Calculated properties

| Formula | Case | Method | Remark | Result |
|---|---|---|---|---|
| [TiO(H3PO4)(H2O)4]2+ = [TiO(H2PO4)(H2O)4]+ + H+ (aqueous) | ligand, in any protonation state: phosphate | ωB97M-V/C-PCM//B3LYP-D4 with no outer waters and a literature proton hydration energy | the same calculation in ωB97M-V/SMD missed its lab check | pKa at 25 °C -10.6 |
| an isolated pair of neutral Mg and In atoms | lowest electronic state found, relative to the separate atoms | scalar-relativistic Hartree-Fock | not checked against measurements | interaction energy (1.8 Å apart) 6.072 eV; interaction energy (2 Å apart) 3.397 eV; interaction energy (2.2 Å apart) 1.980 eV; interaction energy (2.4 Å apart) 0.985 eV; interaction energy (2.6 Å apart) 0.468 eV; interaction energy (2.8 Å apart) 0.222 eV |